Q: What does GGA-PBEsol give for Ba2FeTeO6 (I4/mmm)?
A: The density of states N(E) averaged over approximately E_F ± 0.4 eV is 0.218 states/eV per atom, the spin polarisation near the Fermi level is -85.85 % and the highest spin magnetic moment among all atomic sites is 3.652 μB.

Q: What does rev-vdW-DF2 give for Al₃Ga₃N₄Sb₂ (P3m1) (external pressure of 8 GPa)?
A: The density of states N(E) averaged over approximately E_F ± 0.4 eV is 0.217 states/eV per atom.

Q: What does GGA-PBE give for Li3Co4O4F3 (I4/mmm) (+2% biaxial strain in the (001) plane, other dimensions held)?
A: The density of states N(E) averaged over approximately E_F ± 0.4 eV is 0.688 states/eV per atom, the spin polarisation near the Fermi level is -81.75 %, the highest spin magnetic moment among all atomic sites is 2.602 μB, the E_strain is 4.952 meV atom⁻¹ and the average in-plane normal stress (+ tensile, − compressive) is 4.715 GPa.

Task: estimate the GGA-PBEsol result for Ti₂NbHfO₈ (P422) (-2.4% (100) biaxial strain, out-of-plane dimension fixed) (remark: doubtful: the cells may differ in a second way, such as a distortion that only some of them made, so their differences needn't come from the stated change).
Answer: density of states N(E) averaged over approximately E_F ± 0.4 eV 0.297 states/eV per atom, spin polarisation near the Fermi level 67.18 %, E_strain 22.66 meV atom⁻¹ and average in-plane normal stress (+ tensile, − compressive) -15.57 GPa

Task: estimate the WC result for NbTi₂HfSi₈ (Pm).
Answer: density of states N(E) averaged over approximately E_F ± 0.4 eV 0.374 states/eV per atom

Task: estimate the GGA-PBE result for Ni₃FeB₃ (Cc) ((001)-plane biaxial strain: -0.8%).
Answer: density of states N(E) averaged over approximately E_F ± 0.4 eV 0.573 states/eV per atom, spin polarisation near the Fermi level -18.54 %, highest spin magnetic moment among all atomic sites 1.206 μB, E_strain 1.559 meV atom⁻¹ and average in-plane normal stress (+ tensile, − compressive) -3.629 GPa

Q: What does PBE+D3(BJ) give for Zr₄SSe₆Te (Pm)?
A: The density of states N(E) averaged over approximately E_F ± 0.4 eV is 0.368 states/eV per atom.

Q: What does DFT-LDA give for gamma-Fe2SiO4 (Fd-3m)?
A: The density of states N(E) averaged over approximately E_F ± 0.4 eV is 0.435 states/eV per atom, the spin polarisation near the Fermi level is -98.04 % and the highest spin magnetic moment among all atomic sites is 3.543 μB.
When Fe2SiO4 (fayalite, Pnma) is measured, the ordered moment is 3.88 μB (for Fe, 10 K, M1 site, canted, neutron diffraction).